Computed values

Task: estimate the r2SCAN result for the Cd4OS3 (100) surface (Pmn21).
Answer: specific surface energy 0.49 J m-2

Q: What does r²SCAN+rVV10 with HSE06 band edges give for P-3m1 Tm2O2S(0001) on P21 Te2O5(10-1) (remark: 4f levels left out)?
A: The valence band offset of the film with respect to the substrate is 1.78 eV and the conduction band offset of the film with respect to the substrate is 2.58 eV.

Q: What does r²SCAN+rVV10 give for TaN(10-10) [P-6m2] deposited on As2Te3(100) [C2/m]?
A: The minimum interfacial distance is 3.01 Å and the interface dipole barrier is 0.769 eV.

Q: What does r²SCAN+rVV10 give for P213 ZrOS(100) on P4mm BaTiO3(100), fit 2?
A: The W_sep is 2.21 J m-2, the minimum interfacial distance is 1.91 Å and the interface dipole barrier is -0.550 eV.

Task: estimate the r²SCAN+rVV10 result for TiSi2(010) [Cmcm] deposited on BaSe3(001) [P-421m], coincidence cell 2.
Answer: minimum interfacial distance 2.43 Å and interface dipole barrier -0.812 eV

Q: What does r²SCAN+rVV10 with HSE06 band edges give for Pnma SrY2O4(001) on Pbam Ca2SnO4(101)?
A: The valence band offset of the film with respect to the substrate is 0.415 eV and the conduction band offset of the film with respect to the substrate is 1.24 eV.

Q: What does r2SCAN give for PdSi deposited on Ga2AsSb(001)?
A: The interfacial energy per unit area (γ_int) is 0.582 J m-2.

Q: What does r²SCAN+rVV10 give for Cmce Ta3I7(110) on P63/mmc MoTe2(0001)?
A: The W_sep is 0.118 J m-2, the minimum interfacial distance is 3.65 Å and the interface dipole barrier is -0.0774 eV.